Relaxed structures from a DFT study of Ta on Cd's site in Mg3CdTe4 (P-43m)

They can include metastable forms and reference structures, such as a clean host or a free molecule. Learned potentials proposed many of the starting structures, and made any amorphous part.

A periodic cell (Cd11Mg36TaTe48, charge +3), relaxed in r2SCAN+rVV10:
96
Lattice="6.4584 12.9167 6.4584 6.4584 6.4584 -12.9167 -6.4584 12.9167 -6.4584" pbc="T T T"
Mg 0.088 16.078 -16.082
Te 1.605 17.775 -14.549
Te 4.821 27.427 -14.548
Cd -0.015 12.948 -12.921
Mg 3.228 16.165 -12.925
Cd -0.005 19.387 -12.856
Mg 3.213 22.59 -12.923
Mg 3.113 9.818 -12.799
Te 4.849 11.34 -11.321
Te 1.631 14.565 -11.307
Te -1.657 17.742 -11.277
Te 4.811 17.769 -11.309
Te 1.632 21.021 -11.277
Te 4.808 24.175 -11.289
Mg -3.161 13.022 -9.779
Mg -0.014 9.714 -9.688
Mg 3.228 12.956 -9.697
Mg 0.017 16.169 -9.713
Mg 6.427 16.169 -9.725
Mg 3.209 19.37 -9.697
Mg 6.433 22.591 -9.687
Mg 3.226 25.821 -9.715
Mg 3.139 6.56 -9.624
Mg 6.349 9.771 -9.634
Te 4.834 8.076 -8.093
Te 1.656 11.283 -8.134
Te 8.095 11.263 -8.126
Te -1.602 14.536 -8.104
Te 4.832 14.57 -8.115
Te 1.621 17.748 -8.094
Te 8.049 17.781 -8.094
Te 4.784 21.022 -8.106
Te 1.634 24.202 -8.124
Te 8.079 24.206 -8.113
Te 4.801 27.486 -8.125
Mg 9.554 16.042 -6.607
Mg -3.108 16.27 -6.609
Mg 3.236 3.257 -6.476
Cd 0.005 6.485 -6.476
Mg 3.229 9.709 -6.471
Cd 0.084 12.927 -6.477
Cd 6.441 12.915 -6.495
Mg 3.225 16.151 -6.485
Cd -0.006 19.391 -6.485
Cd 6.364 19.384 -6.468
Mg 3.2 22.615 -6.479
Mg -3.162 9.617 -6.374
Te -4.938 14.451 -4.973
Te 11.376 17.854 -4.962
Te 1.631 8.112 -4.851
Te -1.616 11.315 -4.872
Te 4.833 11.286 -4.852
Te 1.657 14.561 -4.837
Te 8.092 14.552 -4.836
Te -1.635 17.738 -4.824
Te 4.795 17.741 -4.828
Te 1.633 21.02 -4.817
Te 8.052 21.003 -4.849
Te 4.798 24.204 -4.836
Mg -0.154 22.497 -3.357
Mg 0.132 3.36 -3.339
Mg 3.241 6.508 -3.252
Mg 0.013 9.708 -3.251
Mg 3.237 12.908 -3.26
Mg 0.016 16.131 -3.252
Mg 6.437 16.149 -3.263
Mg -3.226 6.467 -3.232
Mg 6.446 9.695 -3.247
Mg -3.146 12.829 -3.166
Mg 3.209 19.362 -3.232
Te -1.655 8.139 -1.677
Te 1.625 11.307 -1.659
Te -1.646 14.569 -1.661
Te 4.813 14.561 -1.673
Te 8.084 17.739 -1.667
Te 4.8 21.026 -1.658
Te 1.621 4.891 -1.622
Te 4.819 8.117 -1.636
Te 1.636 17.719 -1.647
Te 1.5 24.31 -1.548
Cd 6.452 12.926 -0.092
Cd -0.004 6.581 -0.018
Mg 3.206 9.71 -0.039
Cd 0.002 12.923 -0.014
Mg 3.237 16.133 -0.021
Cd -0.01 19.293 -0.01
Te 1.649 8.137 1.638
Te 4.824 11.322 1.592
Te 8.075 14.547 1.591
Te 1.642 14.572 1.64
Te 4.815 17.745 1.622
Te 1.605 20.988 1.602
Mg 3.147 12.838 3.147
Mg 3.2 6.448 3.192
Te 4.944 14.46 4.936
Ta 6.449 12.915 6.444

A periodic cell (Cd11Mg36TaTe48, charge +1, atomic moments summing to 1.3 μB), relaxed in r2SCAN+rVV10:
96
Lattice="6.4584 12.9167 6.4584 6.4584 6.4584 -12.9167 -6.4584 12.9167 -6.4584" pbc="T T T"
Ta 0 19.374 -19.371
Mg 0.034 16.125 -16.122
Te 1.627 17.746 -14.54
Te 4.824 27.462 -14.549
Mg 3.208 9.709 -12.88
Cd 0 12.923 -12.914
Mg 3.231 16.147 -12.907
Cd -0.002 19.377 -12.889
Mg 3.225 22.596 -12.913
Te 4.83 11.293 -11.289
Te 1.632 14.552 -11.28
Te -1.641 17.737 -11.273
Te 4.822 17.745 -11.28
Te 1.635 21.011 -11.274
Te 4.82 24.191 -11.283
Mg 3.206 6.492 -9.665
Mg -0.002 9.694 -9.681
Mg 6.423 9.708 -9.668
Mg 3.229 12.923 -9.685
Mg -3.208 12.95 -9.707
Mg 6.451 16.146 -9.691
Mg 0.005 16.152 -9.685
Mg 9.663 19.34 -9.708
Mg 3.221 19.369 -9.682
Mg 6.45 22.598 -9.686
Mg 3.23 25.825 -9.691
Te 4.827 8.088 -8.087
Te 1.643 11.278 -8.098
Te 8.096 11.269 -8.104
Te -1.628 14.546 -8.088
Te 4.824 14.554 -8.095
Te 1.627 17.743 -8.082
Te 8.081 17.746 -8.086
Te 4.812 21.012 -8.095
Te 1.635 24.197 -8.098
Te 8.096 24.187 -8.093
Te 4.819 27.476 -8.103
Te 11.338 20.95 -8.033
Mg 3.233 3.234 -6.456
Cd 0.003 6.462 -6.456
Mg 3.231 9.691 -6.452
Cd 0.027 12.919 -6.459
Cd 6.462 12.92 -6.467
Mg 3.228 16.145 -6.46
Mg 9.665 16.127 -6.493
Mg -3.209 16.167 -6.492
Cd -0.008 19.38 -6.454
Cd 6.431 19.378 -6.458
Mg 3.22 22.603 -6.46
Mg -3.206 9.666 -6.42
Te -4.88 14.494 -4.88
Te 11.339 17.797 -4.878
Te 1.636 8.092 -4.824
Te -1.622 11.287 -4.829
Te 4.833 11.284 -4.831
Te 1.641 14.553 -4.821
Te 8.107 14.558 -4.825
Te -1.645 17.729 -4.821
Te 4.817 17.74 -4.821
Te 1.633 21.017 -4.807
Te 8.082 21.007 -4.825
Te 4.812 24.199 -4.819
Mg 0.033 3.249 -3.247
Mg -3.224 6.454 -3.223
Mg 3.23 6.463 -3.226
Mg 0.009 9.688 -3.225
Mg 6.454 9.686 -3.229
Mg -3.207 12.879 -3.206
Mg 3.234 12.911 -3.236
Mg 0.002 16.138 -3.232
Mg 6.454 16.144 -3.237
Mg 3.224 19.366 -3.226
Mg -0.035 22.587 -3.248
Te 1.626 4.832 -1.627
Te -1.643 8.104 -1.641
Te 4.82 8.095 -1.632
Te 1.637 11.287 -1.635
Te -1.645 14.551 -1.644
Te 4.821 14.554 -1.644
Te 1.633 17.732 -1.636
Te 8.096 17.738 -1.644
Te 4.812 21.016 -1.636
Te 1.579 24.256 -1.573
Cd 0 6.491 0.001
Mg 3.227 9.689 -0.004
Cd -0.001 12.913 0
Cd 6.458 12.919 -0.026
Mg 3.23 16.139 -0.005
Cd -0.003 19.354 -0.001
Te 1.642 8.103 1.643
Te 4.83 11.29 1.627
Te 8.088 14.547 1.628
Te 1.642 14.553 1.644
Te 4.824 17.728 1.64
Te 1.631 20.999 1.633
Mg 3.224 6.455 3.224

A periodic cell (Cd11Mg36TaTe48, charge -1, atomic moments summing to 2.1 μB), relaxed in r2SCAN+rVV10:
96
Lattice="6.4584 12.9167 6.4584 6.4584 6.4584 -12.9167 -6.4584 12.9167 -6.4584" pbc="T T T"
Mg -0.037 16.223 -16.177
Mg 3.233 12.917 -16.124
Mg 3.226 25.815 -16.132
Te 1.641 17.761 -14.557
Te 4.776 21.01 -14.584
Te 4.833 14.558 -14.533
Te 4.79 27.439 -14.518
Mg 3.213 9.7 -12.887
Cd 6.467 12.913 -12.892
Cd 0.013 12.96 -12.947
Mg -3.227 16.151 -12.893
Mg 3.229 16.172 -12.92
Cd -0.001 19.39 -12.928
Cd 6.438 19.415 -12.923
Mg 3.211 22.616 -12.933
Cd 6.459 25.84 -12.898
Te 4.829 11.285 -11.259
Te 1.645 14.575 -11.271
Te 8.097 14.566 -11.259
Te -1.621 17.753 -11.271
Te 4.815 17.765 -11.275
Te 1.625 21.027 -11.273
Te 8.075 21.025 -11.264
Te 4.802 24.203 -11.276
Te 8.087 27.479 -11.246
Mg 6.504 9.567 -9.81
Mg 3.211 6.491 -9.662
Mg -0.026 9.708 -9.651
Mg 3.241 12.928 -9.676
Mg -3.077 13.012 -9.736
Mg 0.043 16.201 -9.662
Mg 6.455 16.172 -9.676
Mg 3.226 19.402 -9.669
Mg 6.431 22.612 -9.668
Mg 3.21 25.872 -9.703
Mg 9.712 19.407 -9.633
Te 4.828 8.124 -8.087
Te 8.052 11.236 -8.143
Te 1.644 11.294 -8.075
Te -1.571 14.617 -8.06
Te 4.817 14.574 -8.081
Te 8.061 17.774 -8.086
Te 4.778 21.049 -8.053
Te 1.641 24.228 -8.083
Te 8.088 24.205 -8.091
Te 4.819 27.504 -8.109
Te 1.635 17.804 -8.039
Te 11.266 20.978 -7.984
Cd 6.493 12.928 -6.475
Mg 9.761 16.253 -6.474
Cd 0.02 6.414 -6.415
Mg 3.248 9.703 -6.437
Cd 0.024 12.932 -6.437
Mg -3.303 16.054 -6.392
Mg 3.233 16.177 -6.439
Cd 0.01 19.446 -6.357
Cd 6.439 19.403 -6.446
Mg 3.144 22.596 -6.379
Mg -3.084 9.614 -6.334
Te -5.015 14.315 -5.061
Te 8.104 14.603 -4.86
Te 4.863 24.21 -4.869
Te 1.653 8.092 -4.803
Te -1.574 11.31 -4.754
Te 4.841 11.311 -4.814
Te 1.65 14.576 -4.793
Te -1.666 17.716 -4.831
Te 4.786 17.795 -4.795
Te 11.277 17.856 -4.829
Te 8.063 21.038 -4.791
Te 1.477 21.161 -4.671
Mg -3.317 12.967 -3.323
Mg 6.458 16.175 -3.251
Mg 3.235 6.448 -3.197
Mg 0.038 9.69 -3.187
Mg 6.458 9.708 -3.205
Mg 3.248 12.936 -3.206
Mg -0.018 16.165 -3.211
Mg 3.147 19.459 -3.242
Mg -0.026 3.183 -3.127
Mg -0.152 22.949 -2.874
Te 2.062 24.105 -1.699
Te 1.645 4.816 -1.601
Te 4.824 8.102 -1.62
Te 1.65 11.306 -1.605
Te 4.837 14.589 -1.627
Te 8.104 17.728 -1.62
Te 1.635 17.751 -1.622
Te 4.86 20.953 -1.608
Ta -0.031 25.399 -0.421
Mg 3.243 9.702 0.025
Cd 6.466 12.945 0.017
Mg 3.226 16.159 0.024
Te 4.803 11.339 1.627
Te 8.098 14.571 1.675
Te 4.833 17.716 1.688

A periodic cell (Cd11Mg36TaTe48, atomic moments summing to 1.8 μB), relaxed in r2SCAN+rVV10:
96
Lattice="6.4584 12.9167 6.4584 6.4584 6.4584 -12.9167 -6.4584 12.9167 -6.4584" pbc="T T T"
Mg 3.237 12.894 -16.125
Mg 0.03 16.148 -16.15
Mg 3.232 25.824 -16.133
Te 4.808 21.004 -14.563
Te 1.638 17.735 -14.53
Te 4.817 27.471 -14.546
Mg 3.169 9.737 -12.861
Cd -0.04 12.948 -12.895
Cd 6.459 12.935 -12.911
Mg -3.222 16.14 -12.898
Mg 3.229 16.141 -12.903
Cd -0.008 19.385 -12.918
Cd 6.445 19.384 -12.923
Mg 3.225 22.598 -12.92
Cd 6.457 25.843 -12.91
Te 4.837 11.282 -11.274
Te 1.635 14.549 -11.265
Te 8.103 14.554 -11.269
Te -1.628 17.742 -11.27
Te 4.827 17.74 -11.274
Te 1.632 21.011 -11.277
Te 8.078 21.018 -11.284
Te 4.819 24.195 -11.285
Mg 6.476 9.642 -9.723
Mg -0.004 9.688 -9.67
Mg 3.232 12.908 -9.677
Mg 0.004 16.148 -9.67
Mg 6.456 16.14 -9.681
Mg 9.628 19.325 -9.725
Mg 3.221 19.37 -9.684
Mg 0.006 22.609 -9.678
Mg 6.448 22.609 -9.677
Mg 3.232 25.828 -9.682
Mg -3.259 12.878 -9.619
Te 11.163 21.124 -8.199
Te 4.819 8.087 -8.109
Te 1.638 11.279 -8.083
Te 8.085 11.259 -8.11
Te -1.638 14.549 -8.087
Te 4.82 14.552 -8.087
Te 1.631 17.749 -8.071
Te 8.082 17.731 -8.067
Te 4.806 21.017 -8.087
Te 1.635 24.205 -8.078
Te 8.057 24.219 -8.069
Te 4.815 27.486 -8.104
Ta 12.742 19.546 -6.614
Cd 0.029 6.458 -6.471
Mg 3.241 9.679 -6.459
Cd 0.004 12.925 -6.454
Cd 6.472 12.914 -6.469
Cd 6.441 19.387 -6.454
Mg -3.21 9.677 -6.419
Mg -3.25 16.104 -6.428
Mg 3.232 16.149 -6.447
Mg 9.719 16.169 -6.431
Cd -0.006 19.382 -6.427
Mg 3.22 22.607 -6.436
Te -4.877 14.42 -4.877
Te 11.41 17.79 -4.883
Te 1.656 8.082 -4.813
Te -1.595 11.267 -4.807
Te 4.835 11.281 -4.827
Te 1.642 14.55 -4.814
Te 8.11 14.553 -4.828
Te -1.649 17.722 -4.818
Te 4.826 17.741 -4.811
Te 1.63 21.024 -4.784
Te 8.088 20.994 -4.804
Te 4.803 24.201 -4.79
Mg 0.051 3.277 -3.269
Mg 9.725 19.341 -3.263
Mg 3.243 6.452 -3.207
Mg 0.036 9.681 -3.209
Mg -3.229 12.878 -3.237
Mg 3.239 12.908 -3.227
Mg -0.004 16.136 -3.223
Mg 6.472 16.143 -3.23
Mg 3.23 19.371 -3.211
Mg 0.03 22.633 -3.162
Te 1.644 4.822 -1.606
Te -1.634 8.098 -1.635
Te 4.833 8.098 -1.621
Te 1.655 11.284 -1.609
Te 4.827 14.555 -1.636
Te 1.627 17.735 -1.629
Te 8.12 17.73 -1.643
Te 4.825 21.009 -1.626
Te 1.576 24.25 -1.464
Mg 3.251 9.69 0.026
Cd 6.457 12.931 0.008
Mg 3.229 16.144 0
Te 4.836 17.748 1.618
Te 4.852 11.28 1.66
Te 8.113 14.53 1.657
Te 1.654 20.985 1.655

A periodic cell (Cd11Mg36TaTe48, charge +2, atomic moments summing to 0.7 μB), relaxed in r2SCAN+rVV10:
96
Lattice="6.4584 12.9167 6.4584 6.4584 6.4584 -12.9167 -6.4584 12.9167 -6.4584" pbc="T T T"
Ta -0.001 19.372 -19.37
Te 1.521 20.958 -17.828
Mg 0.082 16.09 -16.077
Mg 3.274 19.309 -16.096
Te 4.81 14.57 -14.559
Te 4.809 21.012 -14.562
Te 1.626 17.758 -14.52
Te 4.825 27.454 -14.539
Cd -0.002 12.921 -12.904
Cd 6.457 12.976 -12.913
Mg 3.237 16.149 -12.893
Mg -3.217 16.156 -12.919
Cd -0.004 19.377 -12.853
Cd 6.457 19.371 -12.914
Mg 3.221 22.591 -12.906
Cd 6.456 25.789 -12.917
Mg 3.176 9.735 -12.847
Te 4.833 11.302 -11.296
Te 1.631 14.551 -11.278
Te 8.101 14.57 -11.27
Te -1.648 17.73 -11.261
Te 4.824 17.752 -11.275
Te 1.636 21.012 -11.263
Te 4.822 24.184 -11.282
Mg -0.001 9.698 -9.677
Mg 3.231 12.929 -9.681
Mg 9.675 12.915 -9.692
Mg -3.188 12.98 -9.731
Mg 0.008 16.15 -9.68
Mg 6.449 16.152 -9.689
Mg 9.639 19.315 -9.734
Mg 3.218 19.366 -9.674
Mg 6.446 22.595 -9.68
Mg 3.233 25.818 -9.695
Mg 3.184 6.526 -9.64
Mg 6.379 9.744 -9.622
Te 4.827 8.076 -8.067
Te 1.652 11.272 -8.101
Te 8.099 11.27 -8.1
Te -1.624 14.532 -8.08
Te 4.83 14.556 -8.096
Te 1.621 17.742 -8.077
Te 8.076 17.765 -8.079
Te 4.804 21.018 -8.09
Te 1.636 24.195 -8.105
Te 8.096 24.188 -8.091
Te 4.819 27.47 -8.103
Cd 0.006 6.471 -6.462
Cd 0.056 12.918 -6.46
Cd 6.462 12.926 -6.464
Mg 3.228 16.144 -6.465
Mg 9.635 16.109 -6.522
Mg -3.179 16.193 -6.522
Cd -0.016 19.377 -6.454
Cd 6.401 19.379 -6.457
Mg 3.208 22.602 -6.461
Mg -3.178 9.644 -6.391
Mg 3.229 9.695 -6.438
Te 11.396 17.793 -4.901
Te 1.631 8.093 -4.82
Te -1.618 11.3 -4.837
Te 4.839 11.287 -4.831
Te 1.647 14.554 -4.821
Te 8.115 14.563 -4.821
Te -1.651 17.725 -4.811
Te 4.809 17.739 -4.82
Te 1.628 21.015 -4.805
Te 8.073 20.998 -4.83
Te 4.801 24.193 -4.811
Mg 0.078 3.284 -3.29
Mg -0.088 22.554 -3.294
Mg -3.217 6.452 -3.219
Mg 3.23 6.469 -3.223
Mg 0.008 9.692 -3.222
Mg 6.448 9.684 -3.227
Mg 3.237 12.909 -3.239
Mg 0.005 16.132 -3.235
Mg 6.452 16.148 -3.245
Mg 3.216 19.361 -3.225
Te 4.822 14.56 -1.653
Te 8.103 17.738 -1.652
Te 1.619 4.843 -1.616
Te 4.815 8.096 -1.627
Te 1.632 11.295 -1.639
Te 1.631 17.725 -1.636
Te 4.806 21.019 -1.642
Te 1.52 24.249 -1.546
Cd 6.456 12.92 -0.058
Mg 3.214 9.692 -0.015
Mg 3.234 16.137 -0.011
Te 4.825 11.306 1.608
Te 8.088 14.537 1.61
Te 1.647 14.563 1.649
Te 4.825 17.731 1.635
Te 1.631 20.988 1.628
Te 4.935 14.499 4.917

A periodic cell (Cd11Mg36TaTe48, atomic moments summing to 1.8 μB), relaxed in r2SCAN+rVV10:
96
Lattice="6.4584 12.9167 6.4584 6.4584 6.4584 -12.9167 -6.4584 12.9167 -6.4584" pbc="T T T"
Mg 3.19 19.395 -16.182
Mg 3.216 12.919 -16.135
Mg 0.008 16.094 -16.09
Te 1.623 17.751 -14.555
Te 4.802 21.004 -14.561
Te 4.811 14.558 -14.548
Te 4.819 27.472 -14.547
Cd 0.007 12.893 -12.896
Cd 6.453 12.923 -12.913
Mg 3.221 16.155 -12.916
Cd -0.008 19.379 -12.911
Cd 6.452 19.384 -12.91
Mg 3.219 22.6 -12.919
Cd 6.447 25.832 -12.908
Te 4.824 11.274 -11.283
Te 1.637 14.554 -11.279
Te 8.089 14.554 -11.27
Te -1.642 17.747 -11.276
Te 4.813 17.747 -11.277
Te 1.626 21.012 -11.276
Te 8.096 21.004 -11.253
Te 4.815 24.191 -11.278
Te 8.084 27.474 -11.28
Mg 6.473 9.648 -9.732
Mg -0.019 9.693 -9.673
Mg -3.24 12.939 -9.668
Mg 3.229 12.907 -9.69
Mg 9.684 12.913 -9.686
Mg 0.007 16.159 -9.686
Mg 6.449 16.151 -9.687
Mg 3.221 19.38 -9.679
Mg 6.452 22.601 -9.675
Mg 3.213 25.812 -9.677
Mg 3.149 6.492 -9.621
Mg 9.718 19.396 -9.639
Te 4.823 8.097 -8.096
Te 1.627 11.285 -8.089
Te 8.083 11.26 -8.114
Te -1.623 14.566 -8.097
Te 4.813 14.554 -8.095
Te 1.628 17.755 -8.076
Te 8.077 17.752 -8.088
Te 4.806 21.017 -8.08
Te 1.618 24.19 -8.076
Te 8.104 24.179 -8.082
Te 4.805 27.436 -8.062
Mg 3.219 9.687 -6.458
Cd -0.007 12.921 -6.453
Cd 6.434 12.886 -6.476
Mg -3.238 16.144 -6.473
Mg 3.221 16.147 -6.452
Mg 9.607 16.082 -6.486
Mg 9.717 22.571 -6.465
Mg 3.217 3.232 -6.444
Cd -0.046 6.479 -6.429
Cd -0.006 19.391 -6.435
Cd 6.439 19.378 -6.448
Mg 3.214 22.604 -6.436
Ta 12.732 19.198 -6.274
Te -4.893 14.485 -4.953
Te 1.626 8.101 -4.817
Te -1.646 11.287 -4.82
Te 4.808 11.27 -4.816
Te 8.05 14.513 -4.811
Te 1.632 14.552 -4.816
Te -1.647 17.734 -4.822
Te 4.807 17.746 -4.81
Te 1.617 21.032 -4.782
Te 8.074 21.021 -4.821
Te 4.804 24.2 -4.803
Te 11.135 17.624 -4.707
Mg 0.005 3.228 -3.209
Mg 3.226 6.471 -3.222
Mg -0.013 9.696 -3.224
Mg 6.448 9.684 -3.221
Mg 3.216 12.909 -3.223
Mg -0.013 16.143 -3.227
Mg 6.429 16.136 -3.218
Mg 3.212 19.38 -3.211
Mg 0.012 22.656 -3.174
Te 1.634 4.839 -1.634
Te 4.815 8.101 -1.621
Te 1.627 11.28 -1.622
Te 4.8 14.543 -1.622
Te 1.621 17.733 -1.623
Te 8.04 17.738 -1.597
Te 4.786 21.035 -1.619
Te 1.561 24.335 -1.551
Mg 3.227 9.697 0.021
Cd 6.446 12.917 0.015
Mg 3.215 16.143 0.018
Mg 3.182 22.652 -0.004
Te 8.085 14.556 1.641
Te 4.818 11.289 1.66
Te 4.804 17.731 1.66
Te 4.941 14.488 4.905
